First-principles data

amorphous indium gallium zinc oxide with an atomic ratio of In:Ga:Zn = 3:2:1, In atom (bonded to 6 O; to 5 O without the defect; 2.54 Å from the defect) at an O vacancy (charge +2; the missing O was bonded to 2 In and 1 Ga; nearest metals Ga at 2.3 Å, In at 2.5 Å, In at 2.6 Å, Zn at 2.9 Å and In at 3.1 Å) by HSE06 on r²SCAN geometries (remark: such values missed their lab check, which had only other elements; a learned potential made the glass) → quadrupole coupling C_Q of ¹¹⁵In 302 MHz
reaction Ni(tmeda)Cl2* → NiCl2* + tmeda* on Ni/Si-terminated NiSi(111) precovered with 7.8 Ni per nm², 1.54 nm² cell, tmeda: tetramethylethylenediamine by harmonic transition-state theory on rev-vdW-DF2 (remark: this method missed its lab check on clean surfaces' barriers; an adsorbed state may be short-lived; it may split as it lands; the path may rise further; only an estimate, as no saddle converged; may be too fast, as any rise to the separated fragments isn't counted) → log10 of the forward rate constant in s⁻¹ (200 °C) 7.8, log10 of the forward rate constant in s⁻¹ (300 °C) 8.5, log10 of the forward rate constant in s⁻¹ (400 °C) 9.0